Computed values

| Compound | Space group | System | Functional | Result |
|---|---|---|---|---|
| monoclinic intermetallic LaAuGa$_{4}$ | #11 | - | DFT-r2SCAN | shear modulus 30.9 GPa; Young's modulus 81.8 GPa; Poisson's ratio (μ) 0.32; theoretical density 8.45 g/cm^3; bulk modulus 76.1 GPa; universal elastic anisotropy (A$_{U}$) 0.72 |
| orthorhombic intermetallic Mg$_{8}$Rh$_{2}$Bi$_{3}$ | #65 | - | DFT-r2SCAN | formation energy per atom -0.2 eV/atom |
| trigonal intermetallic RhPt$_{2}$Ga$_{2}$ | #164 | - | DFT-r2SCAN | mean atomic volume 15 Å³ per atom |
| trigonal BaMnAsO$_{6}$ | #149 | - | r²SCAN+U | average Bader charge of Ba 1.71 e; average Bader charge of Mn 2.03 e; average Bader charge of As 2.88 e; average Bader charge of O -1.10 e |
| tetragonal intermetallic Ni$_{2}$PtAu | #123 | - | DFT-r2SCAN | unscreened Drude plasma energy 6.09 eV; smallest principal Drude plasma energy ħω_p 5.68 eV; plasmonic quality factor −ε$_{1}$/ε$_{2}$ at 633 nm 0.82; solar absorptance α$_{s}$ (opaque) 27 %; daylight transmission at 10 nm thickness 25 %; spectral extent of optical hyperbolicity 0.00 eV |
| tetragonal intermetallic BaIn$_{6}$Sn | #123 | 119Sn Mössbauer parameters | DFT-r2SCAN | isomer shift (IS) at the Sn site relative to CaSnO$_{3}$ or SnO$_{2}$ 2.25 mm/s; Mössbauer quadrupole splitting of tin 0.52 mm/s; V$_{zz}$ at the Sn nucleus -6.30 ×10²¹ V/m²; electric field gradient asymmetry η at the tin nucleus 0.00 |
| rhombohedral NpHICl | #160 | - | r²SCAN+rVV10 | m$_{e}$* (DOS) 16 m₀; effective density of states in the conduction band at room temperature 1.6e+21 cm⁻³; gap to the next-higher conduction band in the same spin channel 0.00 eV; density of states effective mass of holes 36 m₀; effective density of states in the valence band at room temperature 5.4e+21 cm⁻³; valence-band separation E$_{v1}$ − E$_{v2}$ within the VBM spin channel 0.00 eV |
| monoclinic Li$_{2}$TlCrF$_{6}$ (lithium thallium chromium fluoride) | #15 | - | r²SCAN+U shifted to the HSE06 gap | n(0) 1.62; electronic contribution to the dielectric constant 2.63; n at 589 nm 1.64; Δn(λ → ∞) 0.056; birefringence at 589 nm 0.065; V-number 41 |